When a nearest-neighbor Ti(Ga)–H(i) pair in monoclinic Ga2O3 (charge +1, spin 1/2, on the Ga site with 6 O at a mean 2.00 Å, about C1 symmetry, nucleus: Ga with 4 O at 1.83 to 1.87 Å, 3.42 Å from the atom with the most spin) is calculated with PBEsol on HSE06 geometries (remark: the isotropic part lacks core polarization), the isotropic ⁶⁹Ga hyperfine coupling a is 21.7 MHz and the axial ⁶⁹Ga hyperfine coupling b (A∥ = a + 2b) is 0.68 MHz.
When a nearest-neighbor Cd(Ga)–Mn(Ga) pair in GaN (charge 0, spin 3/2, about Cs symmetry, nucleus: Ga with 4 N at 1.89 to 2.01 Å, 3.24 Å from the atom with the most spin, mean of 2 alike) is calculated with PBEsol on HSE06 geometries (remark: the isotropic part lacks core polarization), the isotropic ⁶⁹Ga hyperfine coupling a is 28.7 MHz and the axial ⁶⁹Ga hyperfine coupling b (A∥ = a + 2b) is 1.82 MHz.